Calculated properties

Mg3HgZn2O6 (P3m1) by AM05 (remark: doubtful: it includes the strain energy of another functional's geometry) => heat of formation -1.82 eV per atom